Relaxed structures from a DFT study of N at the Σ19 (331)[1-10] symmetric tilt grain boundary in fcc Cu

They can include metastable forms and reference structures, such as a clean host or a free molecule. Learned potentials proposed many of the starting structures, and made any amorphous part.

A periodic cell (Cu224N), relaxed in r2SCAN with the first 40 atoms held:
225
Lattice="10.1135 0 0 5.0567 11.0209 0 0 0 23.4153" pbc="T T T"
Cu 6.321 10.588 0.041
Cu 8.849 10.588 0.041
Cu 11.377 10.588 0.041
Cu 13.906 10.588 0.041
Cu 3.793 7.366 0.924
Cu 6.321 7.366 0.924
Cu 8.849 7.366 0.924
Cu 11.377 7.366 0.924
Cu 2.528 1.456 1.102
Cu 5.057 1.456 1.102
Cu 7.585 1.456 1.102
Cu 10.113 1.456 1.102
Cu 3.793 3.481 1.735
Cu 6.321 3.481 1.735
Cu 8.849 3.481 1.735
Cu 11.377 3.481 1.735
Cu 5.057 9.271 1.764
Cu 7.585 9.271 1.764
Cu 10.113 9.271 1.764
Cu 12.641 9.271 1.764
Cu 2.528 3.761 21.651
Cu 5.057 3.761 21.651
Cu 7.585 3.761 21.651
Cu 10.113 3.761 21.651
Cu 6.321 8.992 21.681
Cu 8.849 8.992 21.681
Cu 11.377 8.992 21.681
Cu 13.906 8.992 21.681
Cu 5.057 6.966 22.313
Cu 7.585 6.966 22.313
Cu 10.113 6.966 22.313
Cu 12.641 6.966 22.313
Cu 1.264 1.856 22.492
Cu 3.793 1.856 22.492
Cu 6.321 1.856 22.492
Cu 8.849 1.856 22.492
Cu 3.793 5.078 23.374
Cu 6.321 5.078 23.374
Cu 8.849 5.078 23.374
Cu 11.377 5.078 23.374
Cu 5.058 5.627 2.305
Cu 7.583 5.628 2.305
Cu 10.112 5.628 2.307
Cu 12.641 5.627 2.306
Cu 1.263 0.127 2.721
Cu 3.789 0.127 2.713
Cu 6.319 0.126 2.71
Cu 8.85 0.127 2.715
Cu 3.795 7.692 3.335
Cu 6.318 7.698 3.341
Cu 8.841 7.693 3.334
Cu 11.374 7.695 3.331
Cu 2.526 2.148 3.483
Cu 10.112 2.148 3.484
Cu 5.052 2.152 3.478
Cu 7.586 2.152 3.478
Cu 3.789 4.238 4.107
Cu 6.32 4.241 4.106
Cu 8.849 4.237 4.108
Cu 11.376 4.232 4.109
Cu 5.057 9.691 4.286
Cu 7.579 9.691 4.285
Cu 10.107 9.684 4.275
Cu 12.643 9.683 4.277
Cu 5.056 6.246 4.91
Cu 7.583 6.246 4.912
Cu 10.11 6.244 4.902
Cu 12.642 6.244 4.901
Cu 3.786 0.684 5.146
Cu 6.319 0.692 5.112
Cu 8.851 0.683 5.148
Cu 1.262 0.685 5.154
Cu 5.048 2.756 5.842
Cu 7.589 2.758 5.841
Cu 3.799 8.246 5.846
Cu 8.838 8.247 5.846
Cu 11.375 8.223 5.826
Cu 2.525 2.739 5.855
Cu 10.112 2.74 5.855
Cu 6.319 8.25 5.851
Cu 3.789 4.8 6.547
Cu 8.848 4.8 6.548
Cu 11.375 4.795 6.541
Cu 6.318 4.804 6.554
Cu 10.065 10.233 6.753
Cu 12.684 10.232 6.754
Cu 5.062 10.252 6.795
Cu 7.572 10.252 6.794
Cu 5.06 6.815 7.415
Cu 7.578 6.815 7.416
Cu 10.098 6.798 7.399
Cu 12.651 6.799 7.399
Cu 6.321 1.363 7.533
Cu 1.261 1.244 7.615
Cu 3.758 1.264 7.606
Cu 8.878 1.266 7.605
Cu 2.521 3.345 8.227
Cu 5.047 3.349 8.23
Cu 10.115 3.346 8.227
Cu 7.591 3.35 8.231
N 11.374 10.573 8.173
Cu 11.373 8.668 8.402
Cu 6.319 8.813 8.384
Cu 8.817 8.784 8.391
Cu 13.934 8.784 8.391
Cu 3.796 5.359 8.969
Cu 6.318 5.36 8.979
Cu 8.839 5.359 8.97
Cu 11.374 5.367 8.96
Cu 5.063 10.882 9.434
Cu 7.572 10.881 9.435
Cu 10.058 10.92 9.567
Cu 12.69 10.92 9.567
Cu 5.059 7.219 9.948
Cu 7.574 7.22 9.949
Cu 1.26 2.035 9.998
Cu 8.864 2.049 10.008
Cu 3.768 2.05 10.009
Cu 6.315 2.067 10.042
Cu 10.094 7.195 9.956
Cu 12.651 7.194 9.956
Cu 2.518 4.089 10.607
Cu 5.045 4.078 10.613
Cu 7.587 4.076 10.613
Cu 10.116 4.088 10.606
Cu 6.314 9.122 10.812
Cu 8.832 9.093 10.828
Cu 13.911 9.09 10.831
Cu 11.371 9.046 10.87
Cu 3.793 5.941 11.701
Cu 6.315 5.939 11.692
Cu 8.837 5.939 11.7
Cu 11.371 5.948 11.706
Cu 1.264 0.415 11.762
Cu 3.792 0.409 11.755
Cu 6.319 0.407 11.793
Cu 8.848 0.408 11.756
Cu 3.787 3.64 12.629
Cu 6.32 3.636 12.628
Cu 8.855 3.638 12.63
Cu 11.378 3.636 12.627
Cu 5.061 9.56 12.838
Cu 7.575 9.56 12.836
Cu 10.102 9.561 12.839
Cu 12.647 9.562 12.839
Cu 2.529 1.737 13.476
Cu 5.054 1.742 13.485
Cu 7.587 1.741 13.485
Cu 10.112 1.736 13.476
Cu 3.793 7.537 13.465
Cu 6.319 7.532 13.461
Cu 8.846 7.536 13.464
Cu 11.376 7.543 13.467
Cu 2.525 5.38 14.03
Cu 5.055 5.376 14.027
Cu 7.584 5.376 14.027
Cu 10.114 5.38 14.03
Cu 6.32 10.89 14.445
Cu 8.845 10.888 14.443
Cu 11.377 10.886 14.446
Cu 13.908 10.888 14.443
Cu 11.377 3.309 15.048
Cu 3.792 3.313 15.05
Cu 6.32 3.312 15.051
Cu 8.848 3.312 15.05
Cu 5.059 8.86 15.211
Cu 7.585 8.86 15.21
Cu 10.112 8.861 15.213
Cu 12.644 8.862 15.213
Cu 3.793 6.766 15.834
Cu 6.321 6.766 15.831
Cu 8.848 6.766 15.834
Cu 11.377 6.769 15.835
Cu 2.527 1.325 16.004
Cu 5.055 1.322 16.004
Cu 7.584 1.322 16.004
Cu 10.114 1.324 16.004
Cu 2.527 4.753 16.629
Cu 5.056 4.753 16.631
Cu 7.584 4.753 16.631
Cu 10.113 4.752 16.629
Cu 6.321 10.326 16.866
Cu 8.848 10.326 16.87
Cu 11.377 10.327 16.87
Cu 13.907 10.327 16.869
Cu 1.263 2.754 17.57
Cu 3.792 2.753 17.568
Cu 6.32 2.752 17.568
Cu 8.848 2.753 17.567
Cu 5.057 8.261 17.571
Cu 7.586 8.261 17.571
Cu 10.113 8.262 17.573
Cu 12.643 8.262 17.573
Cu 3.791 6.198 18.273
Cu 6.319 6.199 18.272
Cu 8.849 6.197 18.273
Cu 11.377 6.198 18.272
Cu 2.526 0.749 18.506
Cu 5.055 0.749 18.508
Cu 7.584 0.75 18.506
Cu 10.113 0.75 18.505
Cu 2.528 4.184 19.136
Cu 5.056 4.184 19.134
Cu 7.585 4.183 19.134
Cu 10.112 4.184 19.135
Cu 6.321 9.754 19.304
Cu 8.849 9.755 19.308
Cu 11.377 9.755 19.307
Cu 13.906 9.756 19.307
Cu 5.055 7.664 19.935
Cu 7.584 7.664 19.935
Cu 10.112 7.663 19.936
Cu 12.64 7.664 19.936
Cu 1.263 2.192 20.081
Cu 3.79 2.191 20.08
Cu 6.32 2.192 20.08
Cu 8.849 2.191 20.079
Cu 3.792 5.64 20.701
Cu 6.32 5.639 20.699
Cu 8.848 5.639 20.702
Cu 11.376 5.64 20.7
Cu 2.527 0.12 21.106
Cu 5.057 0.12 21.108
Cu 7.585 0.121 21.105
Cu 10.114 0.121 21.105

A periodic cell (Cu224N), relaxed in r2SCAN with the first 40 atoms held:
225
Lattice="10.1135 0 0 5.0567 11.0209 0 0 0 23.4153" pbc="T T T"
Cu 6.321 10.588 0.041
Cu 8.849 10.588 0.041
Cu 11.377 10.588 0.041
Cu 13.906 10.588 0.041
Cu 3.793 7.366 0.924
Cu 6.321 7.366 0.924
Cu 8.849 7.366 0.924
Cu 11.377 7.366 0.924
Cu 2.528 1.456 1.102
Cu 5.057 1.456 1.102
Cu 7.585 1.456 1.102
Cu 10.113 1.456 1.102
Cu 3.793 3.481 1.735
Cu 6.321 3.481 1.735
Cu 8.849 3.481 1.735
Cu 11.377 3.481 1.735
Cu 5.057 9.271 1.764
Cu 7.585 9.271 1.764
Cu 10.113 9.271 1.764
Cu 12.641 9.271 1.764
Cu 2.528 3.761 21.651
Cu 5.057 3.761 21.651
Cu 7.585 3.761 21.651
Cu 10.113 3.761 21.651
Cu 6.321 8.992 21.681
Cu 8.849 8.992 21.681
Cu 11.377 8.992 21.681
Cu 13.906 8.992 21.681
Cu 5.057 6.966 22.313
Cu 7.585 6.966 22.313
Cu 10.113 6.966 22.313
Cu 12.641 6.966 22.313
Cu 1.264 1.856 22.492
Cu 3.793 1.856 22.492
Cu 6.321 1.856 22.492
Cu 8.849 1.856 22.492
Cu 3.793 5.078 23.374
Cu 6.321 5.078 23.374
Cu 8.849 5.078 23.374
Cu 11.377 5.078 23.374
Cu 5.056 5.626 2.307
Cu 7.585 5.628 2.308
Cu 10.112 5.625 2.307
Cu 12.64 5.627 2.309
Cu 1.264 0.126 2.711
Cu 3.791 0.129 2.719
Cu 6.319 0.13 2.719
Cu 8.845 0.126 2.71
Cu 3.79 7.695 3.333
Cu 6.319 7.695 3.333
Cu 8.85 7.697 3.332
Cu 11.374 7.697 3.332
Cu 2.528 2.148 3.484
Cu 5.055 2.148 3.489
Cu 7.582 2.149 3.484
Cu 10.111 2.145 3.48
Cu 3.79 4.234 4.11
Cu 6.319 4.234 4.109
Cu 8.845 4.235 4.11
Cu 11.378 4.235 4.111
Cu 5.054 9.689 4.269
Cu 7.587 9.687 4.273
Cu 10.111 9.693 4.285
Cu 12.634 9.687 4.273
Cu 5.055 6.248 4.903
Cu 10.112 6.249 4.902
Cu 12.638 6.25 4.906
Cu 7.585 6.25 4.905
Cu 1.267 0.672 5.141
Cu 8.841 0.673 5.14
Cu 3.793 0.681 5.158
Cu 6.316 0.68 5.157
Cu 10.111 2.743 5.833
Cu 6.321 8.259 5.834
Cu 8.849 8.253 5.839
Cu 11.372 8.253 5.839
Cu 13.901 8.259 5.834
Cu 2.528 2.735 5.86
Cu 5.054 2.738 5.858
Cu 7.579 2.735 5.858
Cu 3.789 4.8 6.54
Cu 6.319 4.799 6.54
Cu 8.848 4.799 6.546
Cu 11.374 4.8 6.545
Cu 5.054 10.223 6.766
Cu 7.594 10.237 6.786
Cu 10.11 10.245 6.794
Cu 12.626 10.237 6.786
Cu 5.055 6.835 7.384
Cu 7.581 6.833 7.393
Cu 10.111 6.833 7.401
Cu 12.641 6.833 7.392
Cu 1.321 1.215 7.572
Cu 3.802 1.235 7.617
Cu 6.303 1.234 7.617
Cu 8.784 1.214 7.57
Cu 2.55 3.34 8.235
Cu 5.054 3.333 8.225
Cu 7.558 3.339 8.236
Cu 10.112 3.359 8.222
Cu 6.325 8.811 8.381
Cu 8.85 8.81 8.379
Cu 11.372 8.81 8.38
Cu 13.896 8.81 8.381
Cu 3.795 5.373 8.935
Cu 6.313 5.372 8.935
Cu 8.843 5.367 8.94
Cu 11.379 5.368 8.94
N 10.107 1.533 8.965
Cu 10.11 10.879 9.431
Cu 7.614 10.852 9.457
Cu 12.605 10.85 9.457
Cu 5.051 10.737 9.556
Cu 5.053 7.217 9.896
Cu 7.592 7.209 9.912
Cu 10.108 7.213 9.927
Cu 12.626 7.209 9.913
Cu 3.812 2.047 10.015
Cu 6.291 2.047 10.016
Cu 1.364 2.093 10.201
Cu 8.739 2.092 10.204
Cu 2.555 4.147 10.61
Cu 5.053 4.113 10.599
Cu 7.55 4.148 10.61
Cu 10.11 4.161 10.615
Cu 6.327 9.038 10.85
Cu 13.888 9.037 10.85
Cu 8.848 9.095 10.814
Cu 11.367 9.093 10.815
Cu 3.79 0.396 11.746
Cu 6.328 0.394 11.746
Cu 3.799 6.002 11.687
Cu 6.302 6.001 11.687
Cu 8.835 5.984 11.702
Cu 11.379 5.984 11.703
Cu 1.275 0.331 11.819
Cu 8.842 0.329 11.819
Cu 3.803 3.678 12.63
Cu 6.313 3.677 12.628
Cu 8.842 3.655 12.606
Cu 11.388 3.654 12.606
Cu 7.603 9.524 12.845
Cu 12.622 9.522 12.845
Cu 10.112 9.551 12.831
Cu 5.056 9.51 12.85
Cu 7.584 1.752 13.45
Cu 5.059 1.748 13.451
Cu 2.532 1.752 13.452
Cu 10.114 1.751 13.455
Cu 3.787 7.524 13.5
Cu 6.328 7.525 13.498
Cu 8.858 7.53 13.497
Cu 11.369 7.53 13.497
Cu 2.526 5.377 14.039
Cu 5.057 5.386 14.048
Cu 7.587 5.378 14.038
Cu 10.113 5.371 14.027
Cu 6.322 10.889 14.429
Cu 8.851 10.896 14.43
Cu 11.379 10.896 14.429
Cu 13.907 10.888 14.429
Cu 3.792 3.308 15.042
Cu 6.323 3.309 15.041
Cu 8.851 3.314 15.036
Cu 11.378 3.313 15.036
Cu 5.059 8.866 15.227
Cu 7.588 8.87 15.223
Cu 10.115 8.874 15.219
Cu 12.643 8.869 15.223
Cu 8.85 6.769 15.847
Cu 11.378 6.769 15.847
Cu 3.791 6.769 15.854
Cu 6.323 6.77 15.854
Cu 2.526 1.325 15.987
Cu 5.057 1.325 15.994
Cu 7.588 1.326 15.986
Cu 10.113 1.327 15.988
Cu 2.529 4.748 16.632
Cu 5.057 4.747 16.628
Cu 7.586 4.749 16.632
Cu 10.114 4.75 16.628
Cu 6.321 10.335 16.866
Cu 8.851 10.335 16.867
Cu 11.379 10.335 16.867
Cu 13.907 10.336 16.866
Cu 3.792 2.748 17.563
Cu 6.322 2.748 17.564
Cu 1.264 2.75 17.561
Cu 8.849 2.751 17.562
Cu 5.057 8.268 17.582
Cu 7.586 8.268 17.579
Cu 10.113 8.267 17.577
Cu 12.641 8.268 17.58
Cu 3.793 6.197 18.277
Cu 6.319 6.197 18.277
Cu 8.848 6.198 18.276
Cu 11.377 6.198 18.276
Cu 2.528 0.752 18.501
Cu 5.057 0.75 18.506
Cu 7.585 0.752 18.503
Cu 10.113 0.752 18.503
Cu 2.528 4.181 19.133
Cu 5.056 4.18 19.132
Cu 7.585 4.181 19.134
Cu 10.113 4.181 19.132
Cu 6.32 9.759 19.306
Cu 8.849 9.758 19.308
Cu 11.376 9.758 19.309
Cu 13.905 9.759 19.307
Cu 5.055 7.665 19.939
Cu 7.582 7.665 19.936
Cu 10.111 7.665 19.938
Cu 12.641 7.664 19.937
Cu 1.264 2.191 20.079
Cu 3.792 2.19 20.079
Cu 6.32 2.191 20.08
Cu 8.849 2.191 20.08
Cu 3.792 5.638 20.701
Cu 6.32 5.638 20.701
Cu 8.848 5.639 20.7
Cu 11.376 5.638 20.7
Cu 2.528 0.121 21.105
Cu 5.056 0.121 21.111
Cu 7.585 0.12 21.106
Cu 10.113 0.121 21.107

A periodic cell (Cu223N), relaxed in r2SCAN with the first 40 atoms held:
224
Lattice="10.1135 0 0 5.0567 11.0209 0 0 0 23.4153" pbc="T T T"
Cu 6.321 10.588 0.041
Cu 8.849 10.588 0.041
Cu 11.377 10.588 0.041
Cu 13.906 10.588 0.041
Cu 3.793 7.366 0.924
Cu 6.321 7.366 0.924
Cu 8.849 7.366 0.924
Cu 11.377 7.366 0.924
Cu 2.528 1.456 1.102
Cu 5.057 1.456 1.102
Cu 7.585 1.456 1.102
Cu 10.113 1.456 1.102
Cu 3.793 3.481 1.735
Cu 6.321 3.481 1.735
Cu 8.849 3.481 1.735
Cu 11.377 3.481 1.735
Cu 5.057 9.271 1.764
Cu 7.585 9.271 1.764
Cu 10.113 9.271 1.764
Cu 12.641 9.271 1.764
Cu 2.528 3.761 21.651
Cu 5.057 3.761 21.651
Cu 7.585 3.761 21.651
Cu 10.113 3.761 21.651
Cu 6.321 8.992 21.681
Cu 8.849 8.992 21.681
Cu 11.377 8.992 21.681
Cu 13.906 8.992 21.681
Cu 5.057 6.966 22.313
Cu 7.585 6.966 22.313
Cu 10.113 6.966 22.313
Cu 12.641 6.966 22.313
Cu 1.264 1.856 22.492
Cu 3.793 1.856 22.492
Cu 6.321 1.856 22.492
Cu 8.849 1.856 22.492
Cu 3.793 5.078 23.374
Cu 6.321 5.078 23.374
Cu 8.849 5.078 23.374
Cu 11.377 5.078 23.374
Cu 5.056 5.628 2.31
Cu 7.586 5.627 2.312
Cu 10.113 5.627 2.312
Cu 12.641 5.626 2.314
Cu 1.264 0.13 2.716
Cu 3.792 0.13 2.718
Cu 6.32 0.129 2.718
Cu 8.848 0.129 2.716
Cu 3.792 7.696 3.336
Cu 6.32 7.697 3.335
Cu 8.849 7.697 3.337
Cu 11.376 7.696 3.339
Cu 2.528 2.149 3.489
Cu 5.057 2.147 3.488
Cu 7.585 2.15 3.488
Cu 10.113 2.152 3.486
Cu 3.795 4.233 4.113
Cu 6.32 4.233 4.113
Cu 8.851 4.233 4.123
Cu 11.376 4.233 4.123
Cu 5.056 9.692 4.277
Cu 7.585 9.692 4.28
Cu 10.113 9.693 4.283
Cu 12.641 9.69 4.28
Cu 5.056 6.249 4.911
Cu 7.585 6.246 4.907
Cu 10.113 6.247 4.913
Cu 12.642 6.246 4.908
Cu 1.262 0.685 5.147
Cu 8.85 0.685 5.147
Cu 3.792 0.682 5.155
Cu 6.322 0.681 5.156
Cu 3.793 8.257 5.841
Cu 6.32 8.257 5.841
Cu 8.85 8.257 5.845
Cu 11.377 8.257 5.846
Cu 2.526 2.737 5.863
Cu 5.056 2.73 5.862
Cu 7.585 2.738 5.863
Cu 10.113 2.734 5.871
Cu 3.793 4.791 6.548
Cu 6.319 4.791 6.546
Cu 8.851 4.801 6.567
Cu 11.374 4.803 6.567
Cu 5.056 10.264 6.778
Cu 7.584 10.261 6.781
Cu 10.113 10.253 6.795
Cu 12.642 10.262 6.782
Cu 5.057 6.815 7.403
Cu 7.59 6.814 7.387
Cu 10.113 6.838 7.424
Cu 12.637 6.813 7.389
Cu 1.271 1.236 7.611
Cu 3.794 1.232 7.622
Cu 6.318 1.232 7.621
Cu 8.842 1.237 7.611
Cu 2.523 3.329 8.235
Cu 5.057 3.316 8.232
Cu 7.59 3.329 8.234
Cu 10.113 3.339 8.237
Cu 6.315 8.828 8.344
Cu 13.914 8.828 8.345
Cu 8.852 8.804 8.359
Cu 11.375 8.804 8.36
Cu 3.794 5.334 8.959
Cu 6.319 5.334 8.958
Cu 8.877 5.405 8.986
Cu 11.35 5.405 8.986
Cu 7.611 10.826 9.441
Cu 10.113 10.828 9.44
Cu 12.615 10.827 9.439
Cu 5.056 10.875 9.4
Cu 7.517 7.231 9.82
Cu 12.707 7.231 9.823
Cu 5.055 7.227 9.907
Cu 1.269 2.001 9.981
Cu 3.787 2.014 10.005
Cu 6.325 2.013 10.005
Cu 8.843 2.001 9.981
Cu 10.113 4.039 10.605
Cu 2.507 4.077 10.607
Cu 5.057 4.054 10.606
Cu 7.605 4.078 10.607
Cu 8.875 8.934 10.795
Cu 11.344 8.93 10.795
Cu 6.323 9.111 10.781
Cu 13.896 9.112 10.782
Cu 8.872 6.059 11.509
Cu 11.353 6.059 11.51
Cu 3.793 0.338 11.712
Cu 6.327 0.337 11.713
Cu 1.261 0.392 11.738
Cu 8.859 0.392 11.738
Cu 3.777 5.967 11.653
Cu 6.335 5.968 11.653
N 10.116 7.647 11.857
Cu 3.797 3.697 12.633
Cu 6.323 3.698 12.634
Cu 8.851 3.775 12.648
Cu 11.381 3.775 12.647
Cu 5.057 9.537 12.804
Cu 7.565 9.547 12.809
Cu 10.113 9.539 12.836
Cu 12.662 9.545 12.81
Cu 5.059 1.742 13.389
Cu 2.526 1.773 13.402
Cu 7.592 1.772 13.402
Cu 10.116 1.803 13.407
Cu 3.801 7.526 13.47
Cu 6.313 7.527 13.469
Cu 8.832 7.5 13.483
Cu 11.395 7.499 13.485
Cu 5.059 5.394 14.039
Cu 2.545 5.395 14.074
Cu 7.572 5.394 14.075
Cu 10.114 5.361 14.151
Cu 6.317 10.92 14.393
Cu 8.848 10.908 14.392
Cu 11.382 10.908 14.393
Cu 13.913 10.919 14.393
Cu 3.799 3.301 15.031
Cu 6.318 3.3 15.031
Cu 8.845 3.309 15.043
Cu 11.386 3.31 15.042
Cu 5.059 8.891 15.196
Cu 7.587 8.878 15.189
Cu 10.115 8.877 15.209
Cu 12.643 8.878 15.191
Cu 3.798 6.791 15.844
Cu 6.318 6.791 15.843
Cu 8.844 6.791 15.86
Cu 11.387 6.79 15.86
Cu 2.53 1.328 15.967
Cu 5.057 1.326 15.969
Cu 7.585 1.328 15.968
Cu 10.115 1.331 15.972
Cu 2.535 4.754 16.631
Cu 5.058 4.758 16.617
Cu 7.581 4.752 16.631
Cu 10.115 4.755 16.646
Cu 6.323 10.341 16.843
Cu 8.849 10.34 16.845
Cu 11.379 10.341 16.845
Cu 13.905 10.342 16.843
Cu 1.266 2.748 17.555
Cu 6.32 2.749 17.553
Cu 8.849 2.748 17.556
Cu 3.794 2.75 17.553
Cu 5.057 8.279 17.562
Cu 7.585 8.282 17.57
Cu 10.114 8.281 17.577
Cu 12.643 8.281 17.571
Cu 3.792 6.207 18.27
Cu 6.323 6.207 18.269
Cu 8.847 6.204 18.279
Cu 11.381 6.205 18.28
Cu 2.529 0.754 18.49
Cu 5.056 0.752 18.49
Cu 7.584 0.753 18.491
Cu 10.113 0.751 18.489
Cu 2.529 4.181 19.13
Cu 5.057 4.184 19.124
Cu 7.585 4.18 19.13
Cu 10.114 4.18 19.132
Cu 6.32 9.764 19.299
Cu 8.849 9.764 19.302
Cu 11.378 9.764 19.303
Cu 13.907 9.764 19.299
Cu 5.057 7.671 19.93
Cu 7.585 7.671 19.936
Cu 10.112 7.668 19.935
Cu 12.641 7.67 19.935
Cu 1.264 2.189 20.075
Cu 3.793 2.192 20.074
Cu 6.319 2.19 20.074
Cu 8.849 2.187 20.075
Cu 3.792 5.64 20.695
Cu 6.321 5.641 20.696
Cu 8.849 5.639 20.7
Cu 11.377 5.639 20.7
Cu 2.528 0.121 21.103
Cu 5.057 0.122 21.103
Cu 7.586 0.122 21.102
Cu 10.113 0.121 21.105

A slab (Cu224N), relaxed in r2SCAN with the first 40 atoms held:
225
Lattice="10.1135 0 0 5.0567 11.0209 0 0 0 35.09" pbc="T T F"
Cu 2.552 3.727 16.193
Cu 5.08 3.727 16.193
Cu 7.609 3.727 16.193
Cu 10.136 3.727 16.193
Cu 6.344 9.017 16.222
Cu 8.873 9.017 16.222
Cu 11.401 9.017 16.222
Cu 13.929 9.017 16.222
Cu 5.08 7.002 16.866
Cu 7.609 7.002 16.866
Cu 10.136 7.002 16.866
Cu 12.665 7.002 16.866
Cu 1.288 1.802 16.977
Cu 3.816 1.802 16.977
Cu 6.344 1.802 16.977
Cu 8.873 1.802 16.977
Cu 3.816 5.092 17.889
Cu 6.344 5.092 17.889
Cu 8.873 5.092 17.889
Cu 11.401 5.092 17.889
Cu 6.344 10.6 18.014
Cu 8.873 10.6 18.014
Cu 11.401 10.6 18.014
Cu 13.929 10.6 18.014
Cu 3.816 7.354 18.901
Cu 6.344 7.354 18.901
Cu 8.873 7.354 18.901
Cu 11.401 7.354 18.901
Cu 2.552 1.525 19.023
Cu 5.08 1.525 19.023
Cu 7.609 1.525 19.023
Cu 10.136 1.525 19.023
Cu 3.816 3.534 19.698
Cu 6.344 3.534 19.698
Cu 8.873 3.534 19.698
Cu 11.401 3.534 19.698
Cu 5.08 9.261 19.727
Cu 7.609 9.261 19.727
Cu 10.136 9.261 19.727
Cu 12.665 9.261 19.727
Cu 1.288 0.405 6.471
Cu 3.817 0.405 6.471
Cu 6.345 0.406 6.471
Cu 8.873 0.406 6.471
Cu 5.081 5.934 6.474
Cu 7.609 5.934 6.474
Cu 10.138 5.934 6.474
Cu 12.666 5.934 6.474
Cu 3.817 3.914 7.165
Cu 6.345 3.914 7.166
Cu 8.874 3.913 7.165
Cu 11.402 3.914 7.165
Cu 5.08 9.421 7.181
Cu 7.609 9.421 7.181
Cu 10.137 9.421 7.181
Cu 12.665 9.421 7.181
Cu 2.551 1.915 7.946
Cu 5.08 1.915 7.947
Cu 7.608 1.915 7.947
Cu 10.137 1.915 7.946
Cu 3.815 7.435 7.967
Cu 6.344 7.435 7.967
Cu 8.872 7.435 7.967
Cu 11.401 7.435 7.967
Cu 2.551 5.365 8.825
Cu 5.079 5.365 8.825
Cu 7.608 5.365 8.825
Cu 10.136 5.365 8.825
Cu 6.343 10.882 8.837
Cu 8.872 10.882 8.838
Cu 11.4 10.882 8.838
Cu 13.928 10.882 8.838
Cu 3.814 3.309 9.616
Cu 6.343 3.309 9.617
Cu 8.872 3.309 9.616
Cu 11.4 3.309 9.616
Cu 5.079 8.852 9.646
Cu 7.607 8.852 9.646
Cu 10.135 8.852 9.645
Cu 12.664 8.852 9.645
Cu 3.815 6.822 10.444
Cu 6.343 6.822 10.444
Cu 8.872 6.822 10.444
Cu 11.4 6.822 10.444
Cu 2.551 1.295 10.456
Cu 5.079 1.295 10.457
Cu 7.607 1.295 10.457
Cu 10.136 1.295 10.456
Cu 2.551 4.756 11.242
Cu 5.079 4.757 11.241
Cu 7.608 4.757 11.241
Cu 10.136 4.756 11.242
Cu 6.343 10.309 11.303
Cu 8.872 10.309 11.304
Cu 11.4 10.309 11.304
Cu 13.928 10.309 11.304
Cu 1.287 2.721 12.087
Cu 3.815 2.721 12.087
Cu 6.344 2.72 12.088
Cu 8.873 2.72 12.087
Cu 5.079 8.291 12.099
Cu 7.608 8.291 12.099
Cu 10.136 8.291 12.099
Cu 12.664 8.291 12.099
Cu 3.815 6.218 12.857
Cu 6.344 6.218 12.858
Cu 8.872 6.218 12.857
Cu 11.4 6.218 12.857
Cu 2.551 0.716 12.971
Cu 5.08 0.716 12.971
Cu 7.608 0.716 12.972
Cu 10.136 0.716 12.971
Cu 2.552 4.17 13.689
Cu 5.08 4.171 13.688
Cu 7.609 4.171 13.687
Cu 10.137 4.17 13.689
Cu 6.344 9.751 13.806
Cu 8.873 9.751 13.807
Cu 11.401 9.752 13.807
Cu 13.93 9.751 13.807
Cu 5.083 7.679 14.487
Cu 7.611 7.679 14.488
Cu 10.139 7.679 14.487
Cu 12.668 7.679 14.486
Cu 1.289 2.159 14.575
Cu 3.818 2.159 14.575
Cu 6.346 2.159 14.576
Cu 8.875 2.159 14.575
Cu 3.818 5.636 15.27
Cu 6.346 5.635 15.271
Cu 8.874 5.636 15.271
Cu 11.403 5.636 15.271
Cu 2.552 0.103 15.589
Cu 5.081 0.103 15.59
Cu 7.609 0.103 15.591
Cu 10.137 0.103 15.59
Cu 5.082 5.649 20.296
Cu 7.607 5.649 20.298
Cu 10.136 5.65 20.289
Cu 12.666 5.651 20.288
Cu 1.289 0.156 20.626
Cu 3.818 0.155 20.627
Cu 6.345 0.156 20.628
Cu 8.873 0.156 20.627
Cu 3.82 7.708 21.313
Cu 6.345 7.706 21.314
Cu 8.869 7.706 21.313
Cu 11.4 7.709 21.312
Cu 2.552 2.175 21.425
Cu 5.081 2.182 21.424
Cu 7.608 2.182 21.423
Cu 10.138 2.176 21.424
Cu 3.815 4.26 22.087
Cu 6.343 4.262 22.097
Cu 8.872 4.26 22.086
Cu 11.401 4.254 22.07
Cu 5.082 9.72 22.218
Cu 7.607 9.72 22.219
Cu 10.136 9.716 22.221
Cu 12.665 9.716 22.22
Cu 5.081 6.264 22.904
Cu 7.605 6.264 22.904
Cu 10.133 6.263 22.88
Cu 12.669 6.264 22.88
Cu 1.287 0.711 23.072
Cu 3.821 0.715 23.065
Cu 6.345 0.715 23.064
Cu 8.868 0.715 23.065
Cu 2.555 2.775 23.808
Cu 5.082 2.784 23.811
Cu 7.61 2.784 23.811
Cu 10.134 2.776 23.809
Cu 3.821 8.279 23.804
Cu 6.344 8.281 23.808
Cu 8.868 8.281 23.804
Cu 11.402 8.273 23.804
Cu 3.818 4.822 24.549
Cu 8.871 4.821 24.548
Cu 11.401 4.814 24.499
Cu 6.344 4.825 24.572
Cu 5.068 10.287 24.711
Cu 7.62 10.287 24.709
Cu 10.145 10.277 24.712
Cu 12.657 10.276 24.713
Cu 5.092 6.848 25.398
Cu 7.597 6.848 25.398
Cu 10.116 6.844 25.368
Cu 12.685 6.844 25.369
Cu 1.289 1.312 25.494
Cu 3.822 1.304 25.494
Cu 6.346 1.306 25.487
Cu 8.869 1.303 25.494
Cu 2.564 3.372 26.221
Cu 5.087 3.366 26.222
Cu 7.603 3.366 26.221
Cu 10.125 3.371 26.221
Cu 8.902 8.805 26.315
Cu 11.401 8.771 26.322
Cu 13.899 8.804 26.315
Cu 6.344 8.864 26.292
Cu 11.401 5.409 26.82
Cu 3.874 5.428 26.983
Cu 8.815 5.428 26.983
Cu 6.345 5.429 27.058
Cu 10.135 10.932 27.199
Cu 12.67 10.932 27.199
Cu 5.08 10.957 27.212
Cu 7.612 10.958 27.214
Cu 6.346 1.942 27.91
Cu 1.288 2.037 27.921
Cu 3.784 2.013 27.927
Cu 8.906 2.011 27.927
Cu 5.081 7.369 27.917
Cu 7.608 7.368 27.915
Cu 10.144 7.166 28.197
Cu 12.659 7.167 28.196
Cu 5.081 3.984 28.578
Cu 7.611 3.982 28.578
Cu 2.554 4.2 28.626
Cu 10.138 4.198 28.625
Cu 8.896 9.331 28.626
Cu 11.404 9.344 28.621
Cu 13.911 9.333 28.626
Cu 6.347 9.384 28.638
N 11.402 5.709 28.733
